DFT-r2SCAN gives a Pb_{Al} center in CuAu-I Ga₀.₅Al₀.₅As (ordered alloy) a d_min(Pb–As), q = -1 of 2.78 Å and an off-center displacement of Pb (charge state -1) of 0.49 Å.